Computed values

Compound  Symmetry  Functional  Result
Sc2HfIr3  P2/m  SG4  N(E) within ~0.4 eV of EF 0.408 states/eV per atom
Sc2FePd  P4/mmm  HSEsol  N(E) within ~0.4 eV of EF 0.199 states/eV per atom; maximum phonon frequency at Γ (simulation cell) 346.8 cm-1
Zr4Nb3VW4  P2/m  r²SCAN+SOC  N(E) within ~0.4 eV of EF 1.055 states/eV per atom
ordered AlSnSe1.5S0.5  Fmm2  HSE06  N(E) within ~0.4 eV of EF 0.240 states/eV per atom; maximum phonon frequency at Γ (simulation cell) 449.7 cm-1; mixing energy relative to AlSnS2 and AlSnSe2 in the I4/mcm structure -0.713 meV/atom